Calculated properties

Task: estimate the DFT (PBE) result for YGa2AlN4 (space group Pm).
Answer: me* 0.21 m_0

Task: estimate the DFT (PBE) result for Sr2HfTiO6 (space group P4/m) (+1.5% biaxial strain parallel to (001), zero out-of-plane strain).
Answer: me* 0.73 m_0

Task: estimate the DFT (PBE) result for MgSn2O5 (space group Cmcm) (-1% strain applied along the [010] axis).
Answer: me* 0.27 m_0

Q: What does DFT (PBEsol) give for SnHfO2S (space group P4/mmm) (at 4 GPa)?
A: The me* is 0.11 m_0.

Task: estimate the DFT-LDA result for HfSn3S7Se (space group P3m1).
Answer: me* 0.48 m_0

Q: What does DFT (PBE) give for Y2AlN3 (space group P-3m1) (at 8 GPa)?
A: The me* is 0.26 m_0.

Q: What does r2SCAN+rVV10 give for LuInGa2O6 (space group P-3m1)?
A: The me* is 0.30 m_0.

Q: What does DFT (PBEsol) give for YLuTa2O8 (space group C2) (+1% strain applied along the [010] axis)?
A: The me* is 1.44 m_0.

Q: What does DFT (PBEsol) give for Cd5STe4 (space group R3m) (remark: doubtful: the gap is so narrow that the bands may be inverted)?
A: The me* is 0.05 m_0.

Task: estimate the DFT (PBE) result for Zr2TiSiO8 (space group I-4).
Answer: me* 2.43 m_0

Q: What does DFT (PBEsol) give for ScLuO3 (space group R-3c)?
A: The me* is 0.62 m_0.

Q: What does DFT-LDA give for α-trisilicon tetranitride (biaxially strained by +0.8% in the (0001) plane)?
A: The me* is 0.70 m_0.
Measurements on Si3N4 (amorphous) find an electron mass of 0.5 m_e (film, approximate value).

Q: What does r2SCAN meta-GGA give for HfSnZr2O6Se2 (space group Fmm2)?
A: The me* is 0.45 m_0.

Q: What does DFT-LDA give for CsRbSn2Cl6 (space group P4/mmm) (remark: doubtful: the gap is so narrow that the bands may be inverted)?
A: The me* is 0.07 m_0.

Q: What does DFT (PBE) give for HfZr2TiO8 (space group Pm)?
A: The me* is 1.26 m_0.

Task: estimate the DFT (PBE) result for SnGe5N8 (space group R-3m) (under uniaxial strain of +2% in the [1-100] direction, other dimensions fixed).
Answer: me* 0.13 m_0